{"formula": "single gas-phase pair of neutral N and S atoms", "case": "lowest electronic state found, classical scattering by the repulsive part of the potential, by centre-of-mass energy", "xc": "scalar-relativistic LDA", "remark": "not checked against measurements", "MTCS at 100 eV [Å²]": 1.97, "MTCS at 300 eV [Å²]": 1.08, "MTCS at 1000 eV [Å²]": 0.443, "MTCS at 3000 eV [Å²]": 0.173}
{"formula": "single gas-phase pair of neutral Sr and Nb atoms", "case": "lowest electronic state found, classical scattering by the repulsive part of the potential, by centre-of-mass energy", "xc": "scalar-relativistic ωB97M-V", "remark": "not checked against measurements", "MTCS at 100 eV [Å²]": 4.92, "MTCS at 300 eV [Å²]": 3.10, "MTCS at 1000 eV [Å²]": 1.66, "MTCS at 3000 eV [Å²]": 0.857}
{"formula": "single gas-phase pair of neutral V and Cr atoms", "case": "lowest electronic state found, classical scattering by the repulsive part of the potential, by centre-of-mass energy", "xc": "scalar-relativistic PBE0", "remark": "not checked against measurements", "MTCS at 100 eV [Å²]": 2.75, "MTCS at 300 eV [Å²]": 1.75, "MTCS at 1000 eV [Å²]": 0.983, "MTCS at 3000 eV [Å²]": 0.488}
{"formula": "an isolated pair of neutral Li and Hg atoms", "case": "lowest electronic state found, classical scattering by the repulsive part of the potential, by centre-of-mass energy", "xc": "scalar-relativistic LDA", "remark": "not checked against measurements", "MTCS at 100 eV [Å²]": 2.31, "MTCS at 300 eV [Å²]": 1.23, "MTCS at 1000 eV [Å²]": 0.552, "MTCS at 3000 eV [Å²]": 0.233}
{"formula": "an isolated pair of neutral H and Os atoms", "case": "lowest electronic state found, classical scattering by the repulsive part of the potential, by centre-of-mass energy", "xc": "scalar-relativistic Hartree-Fock", "remark": "not checked against measurements", "MTCS at 100 eV [Å²]": 1.19, "MTCS at 300 eV [Å²]": 0.592, "MTCS at 1000 eV [Å²]": 0.229, "MTCS at 3000 eV [Å²]": 0.0847}
{"formula": "an isolated pair of neutral H and Sc atoms", "case": "lowest electronic state found, classical scattering by the repulsive part of the potential, by centre-of-mass energy", "xc": "scalar-relativistic ωB97M-V", "remark": "not checked against measurements", "MTCS at 100 eV [Å²]": 0.806, "MTCS at 300 eV [Å²]": 0.353, "MTCS at 1000 eV [Å²]": 0.106, "MTCS at 3000 eV [Å²]": 0.0281}
{"formula": "single gas-phase pair of neutral Cl and As atoms", "case": "lowest electronic state found, classical scattering by the repulsive part of the potential, by centre-of-mass energy", "xc": "scalar-relativistic CCSD(T)", "remark": "not checked against measurements", "MTCS at 100 eV [Å²]": 3.69, "MTCS at 300 eV [Å²]": 2.13, "MTCS at 1000 eV [Å²]": 1.06}
{"formula": "an isolated pair of neutral Ni and Cu atoms", "case": "lowest electronic state found, classical scattering by the repulsive part of the potential, by centre-of-mass energy", "xc": "scalar-relativistic CCSD(T)", "remark": "not checked against measurements; less sure, as one determinant describes the pair poorly", "MTCS at 100 eV [Å²]": 3.37}